Calculated properties

crystal; symmetry; case; method; remark; result
FeN; P63mc; (10-10) surface; r²SCAN; -; valence band maximum below the vacuum level 4.25 eV
tetragonal B2Fe5Si; I4/mcm; -; GGA-PBEsol; -; cell volume per atom 9.3 A^3/atom
triclinic B6Ba3O16Si2; P-1; -; r²SCAN; -; "modulus of elasticity in shear 51 GPa; E-modulus 127 GPa"
triclinic O6Sb2TiZn; P-1; -; r2SCAN+rVV10; -; "ρ 5.57 g/cm³; energy relative to competing phases 19 meV/atom; cohesive energy per atom 4.99 eV/atom"
Cr6Ga3CN2; P63/mcm; -; r²SCAN; -; cell volume per atom 11.7 A^3/atom
monoclinic Ga5Ge3; C2/m; -; r²SCAN; -; cell volume per atom 21.5 A^3/atom
AgAsSe3; I4/mmm; -; r2SCAN+rVV10; -; "ρ 5.91 g/cm³; energy relative to competing phases 140 meV/atom; cohesive energy per atom 2.85 eV/atom; density of states at the Fermi level 0.25 per eV per atom"
triclinic MgSO3·5H2O; P-1; -; r2SCAN+rVV10; -; "ρ 1.91 g/cm³; energy relative to competing phases 34 meV/atom; cohesive energy per atom 3.87 eV/atom"
monoclinic S4SnZr; P21/m; -; r2SCAN+rVV10; -; formation enthalpy -1.09 eV/atom
rhombohedral Bi6IrO12; R-3; -; HSE; -; calculated electronic band gap 1.07 eV
BiSbF; C2/m; -; r2SCAN+rVV10; -; formation enthalpy -1.15 eV/atom
monoclinic As3SnTa2; Cm; -; the learned potential PET-MAD, at its own relaxed structure and not DFT's; -; "MLIP-relaxed volume 19.26 A^3/atom; MLIP formation energy (MLIP-relaxed structures) -0.384 eV/atom; MLIP energy above competing phases (MLIP-relaxed structures) 88 meV/atom"
monoclinic O6OsSb2; C2/c; -; HSE; -; calculated smallest valence-to-conduction band separation at the same k-point 1.88 eV
tetragonal GaMn4V3; P4/mmm; -; r²SCAN; -; "modulus of elasticity in shear 82 GPa; E-modulus 191 GPa"
tetragonal Ag2BeSe4Sn; I-4; (114) slab; r2SCAN+rVV10; -; E_surf 0.59 J/m^2
monoclinic Ca2CuIn; Cm; -; r²SCAN; -; magnetic moment 0.00 μ_B/atom
cubic Mn23Ta6; Fm-3m; -; r²SCAN; -; cell volume per atom 14.0 A^3/atom
monoclinic Sr3Te5W; P2/m; -; r²SCAN; -; formation enthalpy -1.37 eV/atom
Tb2OI2; R-3m; (11-26) surface; r2SCAN+rVV10; -; E_surf 0.34 J/m^2
triclinic CoLa2Sb3; P-1; -; r2SCAN+rVV10; -; cell volume per atom 28.6 A^3/atom
WO2; P21/m; -; r2SCAN+rVV10; -; magnetic moment 0.00 μ_B/atom
BiGeS4; P21212; -; r2SCAN+rVV10; -; formation enthalpy -0.36 eV/atom
orthorhombic AsCCr3; Cmcm; no spin; r²SCAN; -; "ρ 7.30 g/cm³; cohesive energy per atom 4.10 eV/atom; density of states at the Fermi level 1.061 per eV per atom"
tetragonal Ba3N4Sn3; P4/nmm; -; r²SCAN; the magnetic order is undecided; magnetic moment 0.06 μ_B/atom